Simulation summary

Task: estimate the transition-state theory on HSE06-D3(BJ)//r2SCAN+rVV10 result for the reaction O-[C10H23Si]* + Ru(EtCp)2 → O-Ru(EtCp)* + [C10H23Si]EtCp (Ru(EtCp)2 = bis(ethylcyclopentadienyl)ruthenium) at a full inhibitor layer of (dimethylamino)dimethyl(octyl)silane (bound by SiMe2(nOct)(NMe2) + H* → SiC10H23* + C2H7N; 2.8 per nm²) on amorphous SiO₂ surface with an OH density of 4.1 nm⁻² (in-plane cell area 1.45 nm², pressure of the gas 10 Pa) (remark: not checked against measurements; a structure isn't fully relaxed; from a constrained structure, not a true saddle; one patch of a glass that a learned potential made; the final products' energy is unknown; the slab has a lower form; with estimated vibrations).
Answer: log10 of the net rate per site in s⁻¹, ignoring competing reactions (150 °C) -61.7, log10 of the net rate per site in s⁻¹, ignoring competing reactions (250 °C) -50.6 and log10 of the net rate per site in s⁻¹, ignoring competing reactions (350 °C) -43.0

Task: estimate the transition-state theory on optB88-vdW//r2SCAN+rVV10 result for the reaction Hf(MeCp)2Me(OMe) → C14H19HfO* + H* (by C-H scission; Hf(MeCp)2Me(OMe) = methoxo(methyl)bis(methylcyclopentadienyl)hafnium) at a full inhibitor layer of butanethiol (bound by BuSH → C4H9S* + ½ H2; 6.1 per nm²), less one molecule per cell, on W (110), bare (in-plane cell area 1.48 nm², pressure of the gas 10 Pa) (remark: not checked against measurements; an unconfirmed saddle; assumes that the H is carried off; the reference layer relaxed to a lower form; with estimated vibrations).
Answer: log10 of the net rate per site in s⁻¹, ignoring competing reactions (150 °C) -17.7, log10 of the net rate per site in s⁻¹, ignoring competing reactions (250 °C) -15.2 and log10 of the net rate per site in s⁻¹, ignoring competing reactions (350 °C) -13.4

Task: estimate the transition-state theory on rev-vdW-DF2//r2SCAN+rVV10 result for the reaction Ge2H6 → Ge2H5* + H* (with the H going to the surface's O) on amorphous HfO2 with 6.7 OH per nm² (1.19 nm² cell, gas at 10 Pa) (remark: this method missed its lab check on sticking probabilities; one patch of a glass that a learned potential made; other bonds change too; the product can fall back, so it assumes a further step that takes 1 s; with estimated vibrations).
Answer: log10 of the net rate per site in s⁻¹, ignoring competing reactions (150 °C) -12.5, log10 of the net rate per site in s⁻¹, ignoring competing reactions (250 °C) -12.7, log10 of the net rate per site in s⁻¹, ignoring competing reactions (350 °C) -12.7 and log10 of the net rate per site in s⁻¹, ignoring competing reactions (450 °C) -12.8

Q: What does transition-state theory on rev-vdW-DF2//r2SCAN+rVV10 give for the reaction O-[C3H9Si]* + MoO2(acac)2 → O-MoO(acac)2(O[C3H9Si])* (MoO2(acac)2 = bis(acetylacetonato)dioxomolybdenum) at a full inhibitor layer of (dimethylamino)trimethylsilane (bound by SiMe3(NMe2) + H* → SiC3H9* + C2H7N; 2.7 per nm²) on amorphous Al₂O₃ surface with an OH density of 7.2 nm⁻² (in-plane cell area 1.11 nm², pressure of the gas 10 Pa) (remark: not checked against measurements; one patch of a glass that a learned potential made; the product can fall back, so it assumes a further step that takes 1 s; the slab has a lower form; with estimated vibrations)?
A: The log10 of the net rate per site in s⁻¹, ignoring competing reactions (150 °C) is -23.4, the log10 of the net rate per site in s⁻¹, ignoring competing reactions (250 °C) is -22.3 and the log10 of the net rate per site in s⁻¹, ignoring competing reactions (350 °C) is -21.6.